{"compound": "splitting of surface-bound CH2C into adsorbed CHC and one hydrogen adatom on the aluminum-terminated (110) face of Al3Ti precovered with 10.7 carbon atoms per square nanometer", "system": "A = 1.4 nm²", "method": "r2SCAN+rVV10//rev-vdW-DF2", "remark": "the same calculation in rev-vdW-DF2 missed its lab check on clean surfaces' barriers; the surface itself rearranges; the layer rearranges into a lower form than its reference; the layer has a lower arrangement that the search missed; counts from the reactant's rearranged layer; may include a further rebuilding of the surface", "transition-state energy relative to the adsorbed reactant [eV]": 0.68}
{"compound": "reaction HfCp2Cl2* → Hf(cyclo[CCHCHCHCH])CpCl2* + H* on Si-terminated HfSi(210) (axes b < c < a)", "method": "r2SCAN+rVV10//rev-vdW-DF2", "remark": "the same calculation in rev-vdW-DF2 missed its lab check", "transition-state energy relative to the adsorbed reactant [eV]": 0.78, "apparent activation barrier, referenced to the gas-phase reactant [eV]": -1.31}
{"compound": "surface reaction cyclo[C(CH2)CCCHCH(O)](ads) → cyclo[C(CH)CCCHCH(O)](ads) + H(ads) on Ir(100)", "method": "r2SCAN+rVV10//rev-vdW-DF2", "remark": "the same calculation in rev-vdW-DF2 missed its lab check", "transition-state energy relative to the adsorbed reactant [eV]": 0.82}
{"compound": "SiH4(a) → SiH3(a) + H(a) on the Mo(110) surface with a preadsorbed iodine density of 6.2 atoms/nm²", "system": "A = 1.12 nm²", "method": "rev-vdW-DF2", "remark": "this method missed its lab check on clean surfaces' barriers; the layer rearranges into a higher form than its reference, and a lower one may exist; it may split as it lands; the saddle is mainly another motion than the bond's breaking", "transition-state energy relative to the adsorbed reactant [eV]": 0.25}